{"formula": "bcc W(100) surface with randomly deposited C at a coverage of 8.1 atoms/nm² after annealing", "case": "mean of 2 samples, 161 Å² surface cell", "xc": "PBEsol with spin–orbit coupling + Boltzmann transport", "remark": "the same calculation in r2SCAN missed its lab check; the bare face reconstructs in this cell", "diffuseness 1 - p of electron scattering (share of drift momentum lost, 0 if specular)": 0.749, "added resistivity times thickness per surface of a thick film [μΩ cm nm]": 15.14}
{"formula": "amorphous In-Ga-Zn-O (In:Ga:Zn = 2:1:2)", "case": "Ga atom (neighbours O at 1.84, 1.87 and 1.88 Å; nearest metal In at 3.03 Å; 1.68 Å from the defect) with the most spin in its sphere at an O vacancy (charge +1; the missing O was bonded to 2 Ga and 1 Zn; nearest metals Ga at 1.7 Å, Zn at 2.0 Å, Ga at 2.3 Å, Zn at 3.0 Å and In at 3.1 Å)", "xc": "LAK on r2SCAN geometries", "remark": "a learned potential made the glass; it may ionize in a larger cell; this form is never the stable one in HSE06", "net s spin on the atom (in its PAW sphere) [electrons]": 0.112, "net p spin on the atom (in its PAW sphere) [electrons]": 0.096, "net d spin on the atom (in its PAW sphere) [electrons]": 0.005}
{"formula": "gas-phase electron-impact dissociative ionization e + GeH2(OH)2 → GeH2(OH)⁺ + OH + 2e", "xc": "r2SCAN-D4//ωB97X-D3(BJ)", "remark": "not checked against measurements", "thermochemical threshold energy at 0 K [eV]": 11.91}
{"formula": "diffusion of the Co self-interstitial along the Σ11 (113)[1-10] symmetric tilt grain boundary in fluorite CoSi2", "xc": "RPBE", "remark": "not checked against measurements", "migration barrier (along [1-10]) [eV]": 1.89}
{"formula": "TiO2 in the rutile structure with O partially replaced by N and F (1 and 1, respectively, in 8 formula units)", "case": "lowest arrangement found, stress-free, space group Cm, the ideal rutile cell's axes a ≤ b, single domain at 0 K and fixed strain", "xc": "LDA", "remark": "the same calculation in r2SCAN+rVV10 missed its lab check; undoped rutile TiO2 comes out much too soft", "permittivity between fields of ±1 MV/cm (along c)": 133, "polarization induced by 1 MV/cm (along c, in the stiffer sense) [μC/cm²]": 11.67, "energy density stored at 1 MV/cm (along c, in the stiffer sense) [J/cm³]": 5.58, "polarization induced by 1 MV/cm (along c, in the softer sense) [μC/cm²]": 11.79, "energy density stored at 1 MV/cm (along c, in the softer sense) [J/cm³]": 5.67}
{"formula": "WF6 on a-SiO2 with 4.1 F per nm²", "case": "coverage 0.69 per nm², intact", "xc": "r2SCAN+rVV10", "remark": "not checked against measurements; one small patch, and a learned potential made the glass; the surface is metastable, as it has a lower form", "adsorption energy (negative if bound) [eV]": -0.51}
{"formula": "the gas-phase reaction InMe2(OMe) → InHMe2 + HCHO", "xc": "PBE0-D3(BJ)", "remark": "not checked against measurements; the saddle lies below the separated products", "activation enthalpy at 298 K (one step) [kJ/mol]": 122.3, "activation entropy at 298 K and 1 bar (one step) [J/(mol K)]": -11}
{"formula": "gas-phase reaction HCOOH → CO2 + H2", "xc": "r2SCAN+rVV10//PBE0-D3(BJ)", "remark": "not checked against measurements", "reaction enthalpy at 298 K [kJ/mol]": -17.9}
{"formula": "Al(CH3CH(CH2)CH3)3 adsorbed on Al-terminated θ-CuAl2(001) precovered with 15.9 Al per nm²", "case": "1.83 nm² cell", "xc": "rev-vdW-DF2", "remark": "this method missed its lab check on clean surfaces; the surface itself rearranges; a bond is so stretched that an adsorbate may be little more than its pieces; an adsorbed state may be short-lived", "adsorption energy (negative if bound) [eV]": -1.38}
{"formula": "C96H54 model of a-C:H at 36 at% H", "case": "one Xe atom, at one cell's lowest site, centred 2.94 Å from the nearest atom of the undisturbed glass, closest contact Xe to H 2.96 Å, at rest", "xc": "r2SCAN+rVV10", "remark": "the glass is a bond-switching model", "harmonic wavenumber of the guest with the glass held still (highest mode) [cm-1]": 60, "harmonic wavenumber of the guest with the glass held still (2nd highest mode) [cm-1]": 40, "harmonic wavenumber of the guest with the glass held still (3rd highest mode) [cm-1]": 30}
{"formula": "wurtzite AlN with Mg on 4.17% of the cation sites and V on 2.08% of the cation sites", "case": "stress-free, one quasi-random Al45Mg2VN48 cell, single domain", "xc": "LDA", "remark": "not checked against measurements", "piezoelectric constant e33 [C/m²]": 1.71, "piezoelectric constant e31 [C/m²]": -0.66, "piezoelectric constant e15 [C/m²]": -0.34, "piezoelectric constant e31,f of a clamped film [C/m²]": -1.22}
{"formula": "the reaction SiCl2I* → SiClI* + Cl* on Si-terminated C54-TiSi2(111)", "xc": "rev-vdW-DF2", "remark": "this method missed its lab check", "activation barrier from the adsorbed reactant [eV]": 0.25}